DFT results

Q: What does MN15-L give for TiNbS3Se (No. 8)?
A: The computed E_gap is 0.00 eV.

Task: estimate the HSE06 hybrid DFT result for Li2BaSe2 (No. 164).
Answer: computed E_gap 3.42 eV